Simulation summary

germanium vacancy near the interface of SiO2 with the (001) surface of relaxed Si0.25Ge0.75, distance into Si0.25Ge0.75 from interface 2: 6.1 Å, first coordination shell of 3 Ge and 1 Si | r²SCAN (remark: one site in one model; a nearby site is lower; a lower state of another sort isn't counted; the same calculation in HSE06 missed its lab check) | effective correlation energy U (charge -1): 0.36 eV | effective correlation energy U (charge -2): 0.23 eV | effective correlation energy U (charge -3): 0.27 eV